harmonic transition-state theory on RPBE//rev-vdW-DF2 gives the reaction Ir(hfac)(CO)2* → Ir(CF3C(O)CC(CF3)O)(CO)2* + H* on Ir(111) precovered with 15.5 Zn per nm² (1.61 nm² cell, hfac: hexafluoroacetylacetonate) (remark: may be too fast, as any rise to the separated fragments isn't counted; the reactant is unbound in this method, so this means little) a log10 of the forward rate constant in s⁻¹ (200 °C) of -8.6, a log10 of the forward rate constant in s⁻¹ (300 °C) of -4.6 and a log10 of the forward rate constant in s⁻¹ (400 °C) of -1.8.
LAK on r2SCAN geometries predicts that an O atom (bonded to 3 In; 2.61 Å from the defect) at an O vacancy with one H 4.1 Å away (charge -1; as H on metal; the missing O was bonded to 1 In and 2 Ga; the metals nearest to the vacant site are In at 1.6 Å, In at 1.6 Å, In at 2.9 Å, In at 3.2 Å and Ga at 3.5 Å) in a-InGaO (In:Ga = 2:1) (remark: such values missed their lab check; a learned potential made the glass; metals trap two of the electrons, and in HSE06 such forms are almost never as stable as charge +1) has a quadrupole coupling C_Q of ¹⁷O of 3.82 MHz.
DFT-r2SCAN gives an unsupported nanowire of diameter 0.82 nm with its axis along [100], made of orthorhombic HfSi2 (hafnium disilicide) (Cmcm) (12 atoms per unit cell, composition Hf4Si8, T = 300 K, transport along the wire axis, projected onto atomic spheres) (remark: partly reconstructed from the ideal cut) a share of the ballistic conductance (on the undercoordinated atoms) of 96.0 %.
DFT-r2SCAN gives rhenium at the coincidence-lattice interface of copper (111) with the nitrogen-terminated (0001) face of WC-type TaN (substitutional on Cu (0.8 Å from the interface plane, one solute per 0.66 nm²), 4:3 commensurate cells, misorientation 30°, TaN strains -0.6% and -0.6%) (remark: not checked against measurements; an idealized interface, with no sites tried inside the TaN) a segregation energy from a substitutional site in bulk Cu (negative if bound) of -0.93 eV.
DFT-HSE06 predicts that Os at the In position in bixbyite indium oxide (charge +3, spin 1, on the In site with 6 O at a mean 2.19 Å, about C2 symmetry, nucleus: O with 1 Os at 2.08 Å and 3 In at 2.16 to 2.30 Å, 2.08 Å from the atom with the most spin, mean of 2 alike) has a principal ¹⁷O hyperfine value (smallest in size) of -3.01 MHz, a principal ¹⁷O hyperfine value (middle in size) of 3.61 MHz, a principal ¹⁷O hyperfine value (largest in size) of 5.39 MHz and a core-polarization part of the isotropic ¹⁷O hyperfine coupling of 0.27 MHz.
r2SCAN on r2SCAN+rVV10 geometries predicts that a surface O atom (bonded to 2 Zr, and to Zr of the adsorbate; 0.7 Å below the adsorbate-free surface's top heavy atom; one of 2 alike) beside the adsorbed product of the step O-H* + Zr(NMe2)4 → O-Zr(NMe2)3* + HNMe2 on hydroxylated monoclinic ZrO2(001), with 7.5 bridging OH per nm² (coverage 0.93 per nm²) (remark: the product may have lower forms) has a Bader charge of O (ground state) of -1.32 e, a Bader charge of O (with the core hole, counting its charge) of -0.81 e and a range of the initial-state O 1s shifts over the like atoms (highest less lowest) of 0.29 eV.
DFT-PBEsol predicts that S diffusion in bulk hcp Ru (remark: the same calculation in r2SCAN missed its lab check) has an activation energy including any defect formation of 3.23 eV.
HSE06-D3(BJ)//r2SCAN+rVV10 predicts that the reaction Al(CH3COO)* + F* + CH3COOH(g) → Al(CH3COO)2* + HF(g) at the added Al atom (originally bonded to 5 F) on α-AlF3(01-12) with one added AlF3 unit (1.92 nm² cell) (remark: not checked against measurements; a state may be metastable) has a reaction energy of the ligand's uptake of -0.88 eV.
RPBE on rescaled PBEsol geometries gives an open-type step running in the [11-2] direction on the (111) facet with titanium termination of cubic TiN (titanium nitride) (Fm-3m) (single-layer height, without reconstruction) (remark: not checked against measurements; the unreconstructed terrace may be unstable against steps; fitted to a few narrow terraces) a step-step repulsion coefficient A (in an energy per length of A/w² for terraces of width w) of 698 meV Å.
DFT-HSE06 predicts that Ga at the Si position neighboring an interstitial Cu atom in alpha-quartz silica (charge -1, spin 1/2, about C1 symmetry, nucleus: O with 2 Si at 1.60 to 1.64 Å, 3.24 Å from the atom with the most spin) (remark: this charge is never the stable one) has an isotropic ¹⁷O hyperfine coupling a of -26.3 MHz, an axial ¹⁷O hyperfine coupling b (A∥ = a + 2b) of -5.11 MHz, a quadrupole coupling eQVzz/h of ¹⁷O of -5.23 MHz, a field-gradient asymmetry η of 0.40, a net spin on the atom (in its Voronoi cell) of 0.037 electrons and a net s spin on the atom (in its PAW sphere) of 0.003 electrons.
DD-PBE0 on HSE06 geometries gives Cu at the Si position in beta-silicon carbide (3C polytype, charge 0, spin 3/2, about Td symmetry, nucleus: Si with 4 C at 1.86 to 1.89 Å, 3.09 Å from the atom with the most spin, mean of 12 alike) a net spin on the atom (in its Voronoi cell) of 0.013 electrons.
r2SCAN on r2SCAN+rVV10 geometries gives a C atom (in C3H9Si; bonded to 3 H and Si; C-Si 1.88 Å) of reacted SiHMe3 (split into C3H9Si (on Hf and O) and H (on Hf)) on clean m-HfO2(001) (adsorption density 0.95 nm⁻²) (remark: the surface is metastable, as it has a lower form; other products may be lower) a Bader charge of C (ground state) of -0.83 e, a Bader charge of C (with the core hole, counting its charge) of -1.41 e and an adsorbate's gain of Bader electrons with the core hole (which overstates the charge transfer) of 0.16.
DFT-PBEsol gives P at the Zn position in ZnTe (zinc telluride) (q = +1) (remark: from a small supercell, whose images affect the defect strongly) a distance from P to Te (the 4 nearest Te) of 2.71 Å and a stretching force constant between P and Te (the 4 nearest Te) of 2.5 eV/Å².
r2SCAN ΔSCF on HSE06 geometries predicts that a Si atom (bonded to 3 C at 1.87 to 1.90 Å; 3.2 Å from the defect's centre; 0.8 Å into the 4H-SiC from the interface at the Si face (0001) of 4H-SiC) at an O vacancy with added H (charge 0; spin moment 1 μB; 1.6 Å into the amorphous SiO2 from the interface at the Si face (0001) of 4H-SiC) in a stack of nitrided SiO2 film on the polar 4H-SiC surfaces (remark: atoms' shifts narrowly missed their lab check; one small model of the interface; the mean of any spin-split line; a lower structure may be missing; the frozen core made Si's shifts 12% too large in test molecules) has a core-level Si 2p binding-energy shift (relative to the same atom without the defect) of -0.73 eV.
harmonic transition-state theory on rev-vdW-DF2 predicts that the conversion of adsorbed Rh(acac)3 into adsorbed Rh(CH3C(O)CHC(CH2)O)(acac)2 plus adsorbed H on Rh(211) covered beforehand with 5.6 O per nm² (1.78 nm² cell, acac: acetylacetonate) (remark: this method missed its lab check on clean surfaces' barriers; may be too fast, as any rise to the separated fragments isn't counted) has a log10 of the forward rate constant in s⁻¹ (200 °C) of 7.9, a log10 of the forward rate constant in s⁻¹ (300 °C) of 8.7 and a log10 of the forward rate constant in s⁻¹ (400 °C) of 9.2.
DD-PBE0 on r2SCAN geometries predicts that interstitial Ir in amorphous Sc2O3 (EF − E_VBM = Eg/2) (remark: not checked against measurements; a learned potential made the glass) has a most stable charge state of 1 e.
DFT-r2SCAN gives an O atom (bonded to 1 In and 2 Ga; 3.94 Å from the defect) at an O vacancy with two H 2.1 and 4.1 Å away (charge +2; as one H on metal and a hydroxyl; the missing O was bonded to 1 In and 2 Ga; the metals nearest to the vacant site are Ga at 2.4 Å, In at 2.5 Å, Ga at 2.6 Å, In at 3.2 Å and In at 3.3 Å) in amorphous mixed oxide of indium, gallium and zinc in the atomic proportions 3:2:1 (remark: not checked against measurements; a learned potential made the glass; without the cell's charged background, about 0.2 eV higher per unit of positive charge; with the core hole its sign may differ) an initial-state O 1s binding-energy shift (relative to its element's mean in the defect-free film) of 0.23 eV and an initial-state O 1s binding-energy shift (relative to the same atom without the defect) of 0.14 eV.
DFT-HSE06 predicts that wurtzite GaN with Be on 25% of the cation sites and Zr on 25% of the cation sites (stress-free, one quasi-random Ga24Be12Zr12N48 cell, single domain) (remark: the same calculation in r2SCAN+rVV10 missed its lab check) has a piezoelectric constant d33 of 10.3 pm/V, a piezoelectric constant d31 of -3.4 pm/V, a piezoelectric constant d15 of 0.0 pm/V and a piezoelectric constant d33,f of a clamped film (along c) of 7.31 pm/V.
r2SCAN ΔSCF on r2SCAN+rVV10 geometries gives a C atom (bonded to 2 F and C, and to Si of the surface) of intact adsorbed hexafluorobutadiene on bare β-Si3N4 (0001) surface (adsorption density 0.67 nm⁻²) (remark: its lab check passed, but had no case like this; the surface is metastable, as it has a lower form; at best metastable, as a reacted form is lower) a core-level C 1s binding energy (from the vacuum level of the adsorbate-free surface, calibrated to one measured line) of 294.21 eV.
LAK on r2SCAN geometries gives a Zn atom (bonded to 4 O at 1.92 to 2.08 Å) in amorphous mixed oxide of indium, gallium and zinc in the atomic proportions 1:1:4 (sample 5, generated by quenching, no defect introduced) (remark: such values missed their lab check; a learned potential made the glass) a quadrupole coupling C_Q of ⁶⁷Zn of 27.9 MHz.
RPBE ΔSCF on r2SCAN+rVV10 geometries gives an N atom (bonded to C and N, and to Co of the surface) of intact adsorbed 1,2,4-triazole on bare (0001)-oriented cobalt surface (adsorption density 1.19 nm⁻²) (remark: not checked against measurements) a core-level N 1s binding-energy shift (relative to N bonded to C and N in gaseous triazole, after adding the adsorbate-free surface's work function) of -0.79 eV.
LAK on r2SCAN geometries gives an H atom (of a hydroxyl; nearest O at 0.975 and 1.87 Å; its O has Zn at 1.94 Å (which has 4 O), Zn at 2.05 Å (6 O)) at interstitial H (charge -1; as a hydroxyl; nearest metals Zn at 2.2 Å, Zn at 2.5 Å, Ga at 2.7 Å, Ga at 2.8 Å and Ga at 3.0 Å) in amorphous Ga-Zn oxide (Ga:Zn = 1:1) (remark: such values missed their lab check, which had only other elements; a learned potential made the glass; metals trap two of the electrons) a quadrupole coupling C_Q of ²H of 0.267 MHz and a field-gradient asymmetry η of 0.03.
HSE06 on r2SCAN geometries gives an O atom (bonded to 1 In, 1 Ga and 2 Zn; 3.18 Å from the defect) at an O vacancy with one H 4.6 Å away (charge +1; as H on metal; the missing O was bonded to 1 In and 3 Zn; the metals nearest to the vacant site are Zn at 1.9 Å, Zn at 2.3 Å, In at 2.6 Å, Zn at 2.9 Å and Ga at 3.2 Å) in amorphous InGaZnO4 (cooled at 270 K/ps) (remark: such values missed their lab check; a learned potential made the glass; includes a lasting rearrangement of the glass) a quadrupole coupling C_Q of ¹⁷O of 2.76 MHz.
rev-vdW-DF2 gives the elementary step C2H5* → CH3CH* + H* on the Al/Cu-terminated θ-CuAl2(101) surface (remark: not checked against measurements) a reaction energy (each species adsorbed separately) of 0.55 eV.